a-HfO2 functionalized with OH at 6.7 groups/nm², surface O atom (bonded to 3 Hf; 3.9 Å below the adsorbate-free surface's top heavy atom) beside reacted GeCl4 (split into Cl3Ge (on O) and Cl (on Hf)), adsorbed at an areal density of 0.84/nm²; r²SCAN ΔSCF on r²SCAN+rVV10 geometries (remark: its lab check passed, but had no case like this; one small patch, and a learned potential made the glass; other products may be lower); BE(O 1s) relative to E_vac of the surface prior to adsorption (single-line experimental calibration): 534.17 eV; O 1s CLS relative to the substrate component: -0.18 eV; initial-state component of the O 1s binding energy shift with respect to the substrate line: -0.25 eV; final-state contribution to the O 1s core-level shift relative to the substrate peak: 0.07 eV